Fe3Co2Ni7 (C2), (001) surface, 6.0 Å film by BEEF-vdW -> work function 5.23 eV
beta-ZnP2 (P21/c), Pd substituting for P (site 1 of 4), 1 in 32 by PBEsol (remark: doubtful: the cell isn't fully relaxed) -> total spin magnetic moment of the cell 0.000 μB, highest spin moment of any atom 0.000 μB
hexagonal CsZnAs (P63/mmc, #194), neutral zinc antisite on the arsenic site, supercell size: 24 atoms by revPBE0 (remark: doubtful: the moment doesn't fit the electron count, so bands are partly filled on this k-mesh) -> total spin magnetic moment of the cell 1.5 μB, highest spin moment of any atom 0.140 μB
(110)-oriented chalcopyrite ZnGeN2 surface, film thickness 4.8 Å by HSE06 -> surface energy σ 1.90 J/m2
orthorhombic LaFe2AsN (Cmcm, #63) by r2SCAN -> Debye temperature from elastic constants 451.5 K
PtAg, (10-11)-cut slab, thickness ≈ 9 Å, indexed as {20-21} in the underlying hexagonal cell, Zn substituted for the outermost Ag by r2SCAN -> work function 4.86 eV
(110)-oriented cubic TiTaW2 surface (F-43m, #216), film thickness 6.7 Å by AM05 -> DOS within ~0.2 eV of EF 1.261 states/eV per atom
Rh2In2Sn (P-3m1), (10-10) surface, 7.7 Å film by r2SCAN -> DOS within ~0.2 eV of EF 0.509 states/eV per atom
rhombohedral FrK2Ag3Bi2 (R-3m, #166) by r2SCAN -> bulk elastic modulus 19 GPa
(110)-oriented orthorhombic InGaNAs surface (Pmc21, #26), film thickness 16.4 Å by N12 (remark: doubtful: it includes the strain energy of another functional's geometry) -> surface energy σ 0.53 J/m2
monoclinic Co2Ni2Cu3 (Cm, #8) by HSE06 -> magnetic moment 0.77 μB per atom
(001)-oriented tetragonal Sr5Se4Te surface (I4/m, #87), film thickness 9.4 Å by r2SCAN -> electron affinity 2.04 eV